Calculated properties

Within optB88-vdW, the neutral selenium vacancy (site 7 of 7) in trigonal Hf4Se7Te (P3m1, No. 156) (36-site supercell, all Δμ = 0 relative to the elemental phases) (remark: doubtful: it includes the strain energy of another functional's geometry) is found to have a defect formation energy of 3.89 eV.
Within DFT (PBEsol), the tetragonal YPd2Si2(100) surface (I4/mmm, No. 139) (10.2-Å-thick slab) is found to have a N(E) within ~0.2 eV of E_F of 0.580 states/eV per atom.
Fluorine incorporated on the oxygen sublattice (site 5 of 7) in orthorhombic Ba2Ti13O22 (Cmce, No. 64) (1/44 substitution) was studied in SevenNet-l3i5 (machine-learned potential), where its ΔE_sub equals 0.43 eV.
Within hybrid DFT (HSE06), the (001) surface of CuZn2P2O8 (P-1) (12.3 Å film) is found to have a VBM depth below vacuum of 8.68 eV.
The (100) surface of Co2Ni3Al2 (C2/m) (3.7 Å film) was studied in AM05, where its total magnetic moment per atom equals 0.54 Bohr magnetons per atom.
Within r2SCAN+SOC, monoclinic Hf2Ti3Si4 (P21/c, No. 14) is found to have a N(E) within ~0.4 eV of E_F of 0.556 states/eV per atom.
Within DFT (PBEsol), the neutral carbon interstitial in trigonal K3HfTa2O9 (P-3m1, No. 164) (45-atom supercell) (remark: doubtful: the average over energy may be far from the value at the Fermi level itself, and can even change the other way) is found to have a N(E) within ~0.4 eV of E_F of 0.061 states/eV per atom.
Within DFT (PBEsol), As substituting for In in Ti2InN (P63/mmc) (25% As) is found to have a N(E) within ~0.4 eV of E_F of 0.521 states/eV per atom.